First-principles data

| Compound | Space group | System | Functional | Remark | Result |
|---|---|---|---|---|---|
| trigonal ScCu8Sn3 | #156 | neutral hydrogen at an interstitial site, 36-atom cell | r2SCAN | - | largest displacement magnitude among host-lattice atoms 0.137 Å |
| Sr4Sn2Sb3P | Cm | - | r2SCAN | - | ΔEf -0.88 eV/atom |
| orthorhombic NiSnSb | #31 | (110) facet, 8.7 Å film | r2SCAN | - | vacuum work function 4.48 eV |
| orthorhombic TaVGe | #62 | (010) facet, 5.1 Å film | r2SCAN | - | magnetization M 0.50 μ_B/atom |
| orthorhombic ScTiN | #62 | (100) facet, 10.6 Å film | MS-PBEl | doubtful: the cells may differ in a second way, such as a distortion that only some of them made, so their differences needn't come from the stated change | electronic density of states near the Fermi level (within about 0.2 eV) 0.669 states/eV per atom |
| rhombohedral NaHgF3 | #161 | (11-20) facet, 5.9 Å film | r2SCAN+D3(BJ)-ATM | - | EA 4.63 eV |
| rhombohedral K3InCl6 | #148 | neutral vacancy on the potassium sublattice (site 2 of 2), 30-atom cell | r2SCAN | - | net magnetic moment of the simulation cell (spin only) 1 μ_B; maximum spin magnetic moment on a single atom 0.141 μ_B |
| monoclinic Hg7Se2Te5 | #8 | neutral vacancy on the mercury sublattice (site 7 of 7), 42-atom cell, from the pure elements | PBEsol | - | energy of formation 1.48 eV |
| C54 titanium digermanide | - | (110) facet, 4.3 Å film | HSE06 | - | electronic density of states near the Fermi level (within about 0.2 eV) 0.195 states/eV per atom |
| trigonal Ti10Si7 | #162 | neutral silicon self-interstitial, 34-atom cell, Si-rich | MACE-MPA-0 (machine-learned potential) | - | energy of formation -0.30 eV |
| tetragonal Ca2Cu3ZnGa4 | #115 | gallium-site tin (site 3 of 3), 1 in 16 | optB88-vdW | - | electronic density of states near the Fermi level (within about 0.4 eV) 0.409 states/eV per atom |
| BaCaMgZn | F-43m | neutral C interstitial, 32-atom cell | r2SCAN | - | largest displacement magnitude among host-lattice atoms 0.267 Å |
| monoclinic SnGeSSe3 | #12 | neutral antisite selenium on the tin sublattice, 24-atom cell, from the pure elements | r2SCAN+rVV10 | doubtful: it includes the strain energy of another functional's geometry | energy of formation 2.16 eV |
| L12 PdCu3 | #221 | palladium-site cobalt, 1 in 8 | r2SCAN | - | substitution energy 0.90 eV |
| Ba2Cu2O3 | - | (100) film, about 13 Å thick (on the ordered crystal's own axes), with Pb for the outermost Ba | SG4 | - | ionisation energy 4.32 eV |
| Ge2Sb3O10 | C2/m | - | PBEsol | - | volume per atom 12.0 Å3/atom |